Computed values

Formula  Space group  Method  Result
filled skutterudite PrRu₄P₁₂  -  r²SCAN  average partial charge on praseodymium by Bader partitioning 1.78 e; average partial charge on ruthenium by Bader partitioning 0.06 e; average partial charge on phosphorus by Bader partitioning -0.17 e
Ba3In4Sn4  Immm  r²SCAN  average partial charge on barium by Bader partitioning 1.23 e; average partial charge on indium by Bader partitioning -0.13 e; average partial charge on tin by Bader partitioning -0.80 e
BaAg₂SiTeSe₃  Cm  r²SCAN+rVV10  average partial charge on silver by Bader partitioning 0.27 e; average partial charge on barium by Bader partitioning 1.48 e; average partial charge on silicon by Bader partitioning 1.96 e; average partial charge on tellurium by Bader partitioning -0.70 e; average partial charge on selenium by Bader partitioning -1.09 e
CsPdPS₄  I4/mcm  r²SCAN+rVV10  average partial charge on cesium by Bader partitioning 0.84 e; average partial charge on palladium by Bader partitioning 0.38 e; average partial charge on phosphorus by Bader partitioning 1.54 e; average partial charge on sulfur by Bader partitioning -0.69 e